{"compound": "SrAl2O(BO3)2", "space_group": "R32", "method": "HSE", "computed VBM–CBM gap [eV]": 6.39}
{"compound": "GaCu3Sc2", "space_group": "R-3m", "method": "r²SCAN", "unscreened intraband plasma energy [eV]": 4.59, "minimum principal-axis bare plasma energy ħω_p,min [eV]": 4.38, "lowest plasmon excitation energy [eV]": 14.02, "quasi-static Q_LSPR (−ε_1/ε_2) at 633 nm": 0.42, "total solar absorptance of an opaque surface [%]": 38, "visible light transmittance of a 10 nm film [%]": 38}
{"compound": "(NH4)2Co(SO4)2·6H2O Tutton salt", "method": "r2SCAN+U+rVV10", "μ_0M_s [T]": 0.11}
{"compound": "W8Ta2Ti", "space_group": "C2/m", "method": "r²SCAN", "partial DOS of Ti 3d states at E_F per eV and Ti atom": 0.64, "partial DOS of Ta 5d states at E_F per eV and Ta atom": 0.48, "partial DOS of W 5d states at E_F per eV and W atom": 0.34}